Simulation summary

V-Sn compound VSn4 (I-42m), uniaxially strained by +1% along [100] by PBEsol+DMFT -> maximum dynamically screened moment of a d shell in the paramagnetic state 0.900 Bohr magnetons, largest unscreened (instantaneous) d-shell local moment 2.132 Bohr magnetons, quasiparticle mass renormalization 1.639
Ti-Ta-Co-Al compound Ti2Ta2CoAl7 (Imm2), under biaxial strain of -1.5% in the (001) plane by PBEsol+DMFT -> maximum dynamically screened moment of a d shell in the paramagnetic state 0.368 Bohr magnetons, largest unscreened (instantaneous) d-shell local moment 1.634 Bohr magnetons, quasiparticle mass renormalization 1.268
Mn5Ni (Pmmm) by PBEsol+DMFT -> maximum dynamically screened moment of a d shell in the paramagnetic state 0.560 Bohr magnetons, largest unscreened (instantaneous) d-shell local moment 2.122 Bohr magnetons, quasiparticle mass renormalization 1.607
Co2Ga2Sn (P-3m1) by PBEsol+DMFT -> maximum dynamically screened moment of a d shell in the paramagnetic state 0.179 Bohr magnetons, largest unscreened (instantaneous) d-shell local moment 1.359 Bohr magnetons, quasiparticle mass renormalization 1.378
Mo-Co compound MoCo5 (Cmmm) by PBEsol+DMFT -> maximum dynamically screened moment of a d shell in the paramagnetic state 0.437 Bohr magnetons, largest unscreened (instantaneous) d-shell local moment 1.761 Bohr magnetons, quasiparticle mass renormalization 1.698
Hf2Ir2Co2InPb (P-4m2), on the lattice of Hf2Ir2Co2InGa by PBEsol+DMFT -> maximum dynamically screened moment of a d shell in the paramagnetic state 0.520 Bohr magnetons, largest unscreened (instantaneous) d-shell local moment 1.449 Bohr magnetons, quasiparticle mass renormalization 1.577
Ta-Ni compound TaNi7 (P-6m2) by PBEsol+DMFT -> maximum dynamically screened moment of a d shell in the paramagnetic state 0.295 Bohr magnetons, largest unscreened (instantaneous) d-shell local moment 1.045 Bohr magnetons, quasiparticle mass renormalization 1.722
iron nickel silicide Fe2Ni9Si (P4/mmm) by PBEsol+DMFT -> maximum dynamically screened moment of a d shell in the paramagnetic state 2.566 Bohr magnetons, largest unscreened (instantaneous) d-shell local moment 2.778 Bohr magnetons
Ir-Fe-Pd compound Ir3Fe3Pd (Cmcm), under 9 GPa by PBEsol+DMFT -> maximum dynamically screened moment of a d shell in the paramagnetic state 2.171 Bohr magnetons, largest unscreened (instantaneous) d-shell local moment 2.554 Bohr magnetons
Mg3CuTi4N8 (P1) by PBEsol+DMFT -> maximum dynamically screened moment of a d shell in the paramagnetic state 0.029 Bohr magnetons, largest unscreened (instantaneous) d-shell local moment 0.447 Bohr magnetons, quasiparticle mass renormalization 1.006
TaRuCoGa (P-42m) by PBEsol+DMFT -> maximum dynamically screened moment of a d shell in the paramagnetic state 0.605 Bohr magnetons, largest unscreened (instantaneous) d-shell local moment 1.505 Bohr magnetons, quasiparticle mass renormalization 1.670
CdI2-type NiO2, sheared by +3.38% between the [11-20] and [1-100] axes by PBEsol+DMFT -> maximum dynamically screened moment of a d shell in the paramagnetic state 0.000 Bohr magnetons, largest unscreened (instantaneous) d-shell local moment 1.191 Bohr magnetons
cadmium rhodium chloride CdRhCl6 (R-3) by PBEsol+DMFT -> maximum dynamically screened moment of a d shell in the paramagnetic state 0.431 Bohr magnetons, largest unscreened (instantaneous) d-shell local moment 1.350 Bohr magnetons, quasiparticle mass renormalization 1.335
Au-Co-Ni compound Au5CoNi2 (I4/mmm) by PBEsol+DMFT -> maximum dynamically screened moment of a d shell in the paramagnetic state 1.801 Bohr magnetons, largest unscreened (instantaneous) d-shell local moment 1.925 Bohr magnetons
HfTi2Cr2N5 (R3m) by PBEsol+DMFT -> maximum dynamically screened moment of a d shell in the paramagnetic state 2.261 Bohr magnetons, largest unscreened (instantaneous) d-shell local moment 2.665 Bohr magnetons
titanium vanadium nitride Ti3V2N4 (C2/m), under 4 GPa by PBEsol+DMFT -> maximum dynamically screened moment of a d shell in the paramagnetic state 0.115 Bohr magnetons, largest unscreened (instantaneous) d-shell local moment 1.799 Bohr magnetons, quasiparticle mass renormalization 1.230